At the r2SCAN level, Mn impurity in AlNi in Pm-3m, No. 221 (chemical potentials bounded by the elemental phases or spontaneous vacancy formation, competing compounds not considered) (remark: this method missed its lab check; this route is in doubt) shows an equilibrium activation energy Q for diffusion via Ni vacancies in the Ni-rich limit, measured from its lowest-energy site of 5.59 eV and an equilibrium Ea for Ni-vacancy-assisted diffusion from the ground-state site, Al-rich of 2.78 eV.

At the r2SCAN level, Ru impurity in NiSi in Pnma, No. 62 (chemical potentials bounded by the elemental phases or spontaneous vacancy formation, competing compounds not considered) (remark: this method missed its lab check) shows an equilibrium activation energy Q for diffusion via Ni vacancies in the Ni-rich limit, measured from its lowest-energy site of 4.93 eV and an equilibrium Ea for Ni-vacancy-assisted diffusion from the ground-state site, Si-rich of 3.98 eV.